First-principles data

Task: estimate the N12 result for the point defect Oᵢ⁰ in AgCo₄Ta [F4̄3m] (24-atom cell, μ_i = μ_i(pure element)) (remark: doubtful: it includes the strain energy of another functional's geometry).
Answer: formation energy -1.1 eV